{"formula": "MgHgSe2", "sg": "Pmn21", "xc": "r²SCAN", "lattice thermal conductivity in its best direction at 300 K by the Boltzmann equation in r2SCAN [W/(m K)]": 1.24}